Computed values

formula & symmetry & case & method & remark & result \\
\hline
Pb$_3$Sn$_3$Te$_2$Se$_4$ & Cm, #8 & - & hybrid DFT (HSE06) & doubtful: the k-points may have missed a band edge, or a crossing of bands & calculated bandgap 0.29 eV \\
Ca$_2$Ir$_3$AuGe$_4$ & P$\bar{4}$m2, #115 & neutral $\mathrm{Au_{Ge}}$ center (site 2 of 3), 30 atoms per supercell & hybrid DFT (HSE06) & doubtful: the average over energy may be far from the value at the Fermi level itself, and can even change the other way & N(E) within ~0.4 eV of E$_F$ 0.471 states/eV per atom \\
Ag$_4$CoIr$_3$Te$_8$ & R$\bar{3}$m, #166 & - & DFT (r2SCAN) & - & density 8.003 g/cm³; mean nearest-neighbour (NN) spacing 2.627 angstrom; lattice parameter a 7.929 angstrom; lattice parameter c 23.87 angstrom; mean Ir–neighbor distance (6 nearest neighbors) 2.656 angstrom; mean Co–neighbor distance (6 nearest neighbors) 2.592 angstrom \\
(100)-oriented DyNi2Si2 surface & I4/mmm & 3.9 Å thin film & DFT (PBEsol) & - & N(E) within ~0.2 eV of E$_F$ 2.071 states/eV per atom; spin polarization P close to the Fermi level -60.54 %; largest on-site spin moment 4.603 μ_B \\
Ti$_3$MoIr(001) surface & Cmcm, #63 & 8.8 Å thick film & r2SCAN+SOC & - & workfunction 4.53 eV \\
zinc metasilicate & Pnc2, #30 & - & DFT (PBEsol) & - & conduction-band effective mass 0.31 m₀ \\
NiPdSi & P$\bar{6}$2m, #189 & - & hybrid DFT (HSE06) & - & calculated bandgap 0.00 eV \\
Cr$_2$GaN & R3m, #160 & - & DFT (PBEsol) & - & elastic tensor component C$_{12}$ 124.4 GPa; elastic tensor component C$_{13}$ 155.4 GPa; elastic tensor component C$_{33}$ 364.7 GPa; elastic tensor component C$_{44}$ 83.44 GPa; Hill-averaged Poisson ratio 0.321; polycrystalline longitudinal elastic wave velocity v$_l$ 6.420 km s⁻¹ \\
TaReSi & P31m, #157 & $\mathrm{Ti_{Ta}}$ center, substituted fraction x = 1/9 & hybrid DFT (HSE06) & - & N(E) within ~0.4 eV of E$_F$ 0.454 states/eV per atom \\
ordered Cd$_{0.8}$Hg$_{0.2}$Te$_{0.1}$S$_{0.3}$Se$_{0.6}$ & Pm, #6 & - & DFT (PBEsol) & - & density 5.952 g/cm³; mean nearest-neighbour (NN) spacing 2.590 angstrom; lattice parameter c 17.68 angstrom; β (conventional cell) 98.06 °; mean S–neighbor distance (4 nearest neighbors) 2.558 angstrom; mean Te–neighbor distance (4 nearest neighbors) 2.773 angstrom \\
Ti$_2$NbGe$_6$ & C222, #21 & - & PBEsol+DMFT & - & calculated bandgap 0.00 eV \\
2H-YCuO$_2$ & P6$_3$/mmc, #194 & $\mathrm{Ir_{Cu}}$ center, with 25% iridium & DFT (r2SCAN) & doubtful: the moment doesn't fit the electron count, so bands are partly filled on this k-mesh & net μ$_{spin}$ per cell 1.156 μ_B; largest on-site spin moment 0.759 μ_B \\
MgCd$_4$Zn$_2$Te$_7$ & Imm2, #44 & $\mathrm{Hg_{Zn}}$ center (site 1 of 2), substituted fraction x = 1/4 & DD-r2SCANH & - & calculated largest gap near E$_F$ 1.802 eV; calculated ε(lowest unoccupied) − ε(highest occupied) 1.802 eV \\
TiRh5 & Cmmm & Mn substituting for Ti, 1 in 6 & r2SCAN+rVV10 & - & N(E) within ~0.4 eV of E$_F$ 0.996 states/eV per atom; spin polarization P close to the Fermi level 4.47 %; net μ$_{spin}$ per cell 2.676 μ_B; largest on-site spin moment 3.819 μ_B \\
Ag2Al3 & R-3m & (10-11) surface, 7.6 Å film & WC & - & N(E) within ~0.2 eV of E$_F$ 0.345 states/eV per atom \\
Mg2BiPO6 & Cmcm & - & hybrid DFT (HSE06) & - & calculated largest gap near E$_F$ 5.091 eV; calculated ε(lowest unoccupied) − ε(highest occupied) 5.091 eV \\